Computed values

tetragonal CrIrPt2 in P4/mmm, tetragonal
functional: r²SCAN
mean Bader charge (Cr): 1.18 e
mean Bader charge (Ir): -0.30 e
mean Bader charge (Pt): -0.44 e